Calculations on the P21/c monoclinic phase of HfO2 with Sc dopants on 12.5% of cation sites and W co-dopants on 6.25% (stress-free, one quasi-random Hf26Sc4W2O64 cell) with HSE06 on r2SCAN+rVV10 geometries (remark: not checked against measurements) yield a computed band-gap energy (counting any defect levels) of 3.73 eV.
With DFT-HSE06, we obtain for interstitial Pt in wurtzite GaN (P63mc) (charge +1, spin 1/2, about C1 symmetry, nucleus: Ga with 4 N at 1.92 to 1.98 Å and 1 Pt at 2.65 Å, 2.65 Å from the atom with the most spin) (remark: the sign means little, as η is near 1) a ⁶⁹Ga nuclear quadrupole coupling eQV_zz/h of 18.2 MHz and an EFG asymmetry parameter η of 0.91.